With PBEsol, we obtain for Dion–Jacobson layered perovskite Nb$_2$LaCsO$_7$ (+1.5% [001] uniaxial strain) an average Poisson strain of -0.265 %.
Calculations on Al$_2$In$_3$BN$_6$ [P31m] (+0.5% [0001] uniaxial strain) with PBE yield an average Poisson strain of -0.128 %.
With rev-vdW-DF2, we obtain for Ge$_2$BiSbS$_5$ [R3m] (+1.5% [1-100] uniaxial strain) an average Poisson strain of -0.504 %.
With PBE, we obtain for Ti$_2$Hf$_2$CN$_3$ [R-3m] (+1.5% [0001] uniaxial strain) an average Poisson strain of -0.339 %.
Calculations on triiron phosphide [I-4] (-0.5% [001] uniaxial strain) with PBEsol yield an average Poisson strain of 0.160 %.
With PBEsol, we obtain for KSrCO3F [P-6m2] (+1.5% uniaxial strain along [0001]) an average Poisson strain of -0.215 %.
With PBE+D3(BJ), we obtain for 1T-tin diselenide [P-3m1] (+1.5% [11-20] uniaxial strain) an average Poisson strain of -0.519 %.
Calculations on Au$_3$Pd [I4/mmm] (-0.75% [001] uniaxial strain) with r2SCAN yield an average Poisson strain of 0.366 %.
With PBEsol, we obtain for NbTaLi$_2$O$_6$ [R-3] (-2.4% [0001] uniaxial strain) an average Poisson strain of 0.785 %.
Calculations on ScInN2 [R-3m] (+3% uniaxial strain along [0001]) with PBE yield an average Poisson strain of -0.514 %.
Calculations on Cu$_3$AgO$_2$ [Cmce] (-2% [100] uniaxial strain) with PBEsol yield an average Poisson strain of 0.830 %.
Calculations on Al$_3$GaIn$_2$N$_6$ [P31m] (+2.4% [0001] uniaxial strain) with PBE yield an average Poisson strain of -0.492 %.
Calculations on VTiI$_6$ [P-31m] (+1% [0001] uniaxial strain) with PBE+D3(BJ) yield an average Poisson strain of -0.143 %.
With PBEsol, we obtain for TiVO4 [P-421m] (+2% uniaxial strain along [110]) an average Poisson strain of -0.219 %.
Calculations on TiTa4NbC6 [P3m1] (+0.8% uniaxial strain along [0001]) with PBEsol yield an average Poisson strain of -0.198 %.
Calculations on Al$_2$Ni [P-3m1] (-1.6% [0001] uniaxial strain) with PBEsol yield an average Poisson strain of 0.388 %.